DFT results

[r²SCAN] Li₂PdP in R3m, no. 160: bulk resistivity at room temperature = 21.9 micro-ohm cm
[r²SCAN] LaScSiH in I4/mmm, no. 139: bulk resistivity at room temperature = 49.8 micro-ohm cm
[r²SCAN] PrPd₂Al₃ in P6/mmm, no. 191: bulk resistivity at room temperature = 15.5 micro-ohm cm
[GGA-PBEsol] Ba₂Cd₂I in P6₃/mmc, no. 194: bulk resistivity at room temperature = 52.4 micro-ohm cm